Crystal	Space group	Case	Method	Remark	Total energy per atom referenced to zero strain [meV per atom]	Mean in-plane stress (negative in compression) [GPa]
In2PAs	P-4m2	-1% biaxial strain in the (001) plane	PET-OMAD-S (machine-learned potential)	-	1.300	-0.786
Zr2SrBaO6	No. 38	+3.6% equibiaxial strain in (001)	rigid-ion Morse (force field)	doubtful	36.10	10.37